First-principles data

Calculations on a neutral W-on-Nb antisite in NbWCo4 (P-3m1) (36-atom cell, from the pure elements) with DFT (r2SCAN) yield a ΔE$_f$ of 0.52 eV. With rVV10, we obtain for monoclinic Hf2 Mo1 S5 Se5 Ti2 (#8) (remark: doubtful: the cell and its end members may not have kept one structure) an E$_{mix}$ (ref. Hf$_3$Ti$_2$S$_5$Se$_5$ and Mo$_3$Ti$_2$S$_5$Se$_5$, both Cm) of 30.98 meV per atom.